Computed values

* Sb1 Se4 Te1 (space group P2/m): OFR2 (remark: doubtful: it includes the strain energy of another functional's geometry) energy relative to the C2/c order -0.415 meV/atom
* Pb3 S1 Se2 (space group C2/m), C2/m order: LAK (remark: doubtful: it includes the strain energy of another functional's geometry) energy relative to the C2/c order -1.093 meV/atom
* Al2 C2 Ta1 (space group Imm2): HSE12s (remark: doubtful: it includes the strain energy of another functional's geometry) energy relative to the C2/c order 17.66 meV/atom
* Al1 Au3 Ni1 Pd3 (space group C2): SG4 (remark: doubtful: it includes the strain energy of another functional's geometry) energy relative to the C2/c order -6.938 meV/atom
* Cl6 In1 Lu1 (space group C2/m): HSEsol (remark: doubtful: it includes the strain energy of another functional's geometry) energy relative to the C2/c order 2.517 meV/atom
* Pb3 S2 Te1 (space group C2/m), C2/m order: DFT (PBEsol) energy relative to the C2/c order -9.476 meV/atom
* NaSbTe2 (space group Amm2), P1 order with 50% unlike pairs: LAK (remark: doubtful: it includes the strain energy of another functional's geometry) energy relative to the C2/c order 44.29 meV/atom